Computed values

With transition-state theory on rev-vdW-DF2//r2SCAN+rVV10, we obtain for the etch step *RuO2 + *O → RuO3(g) (the Ru is an adatom, and takes O from the terrace) on Ru(0001) with 8.9 O per nm² on its terrace (1.01 nm² cell) (remark: not checked against measurements; the products lie above the transition state) a log10[k(25 °C)/s⁻¹] for crossing the barrier of 5.2, a log10[k(250 °C)/s⁻¹] for crossing the barrier of 8.6 and a log10[k(600 °C)/s⁻¹] for crossing the barrier of 10.5. With rev-vdW-DF2, we obtain for the band of the antisymmetric deformation of GeH3 bonded to Ge (2 modes per cell) at the reacting site before the step GeH3* → GeH* + H2(g) (at two bonded surface atoms (Ge-GeH3 and Ge-H)) on Ge(110) surface with all other sites capped by H (cell covering 1.4 square nanometres) an intensity-weighted ⟨ν̃_harm⟩ of 841 cm⁻¹.